Computed values

| Crystal | Case | Functional | Remark | Lowest-energy charge state with the Fermi level at the valence-band maximum of monoclinic HfO2 [e] | Defect charge state favoured when the Fermi level sits at the conduction-band minimum of m-HfO2 [e] |
|---|---|---|---|---|---|
| an O vacancy with added NH near the interface of monoclinic HfO2(001) on amorphous SiO2 | 2.0 Å into the amorphous SiO2 from interface 1 | DFT-r2SCAN | one site in one model; shallow levels aren't counted | 3 | 0.00 |